First-principles data

KH2PO3S [Cm, monoclinic], +3% biaxial strain in the (100) plane by PBEsol (remark: without LO-TO splitting) → top optical phonon 2337 cm⁻¹
In2AlP2As [Imm2], -2% uniaxial strain along [010] by PBEsol (remark: without LO-TO splitting) → top optical phonon 426 cm⁻¹
NaY2FeO6 [R-3, rhombohedral] by PBEsol (remark: without LO-TO splitting) → top optical phonon 682 cm⁻¹
AsSbSeTe2, nanosheet, +3% biaxial strain in its plane by MACE-MPA-0 (machine-learned potential) (remark: without LO-TO splitting) → top optical phonon 193 cm⁻¹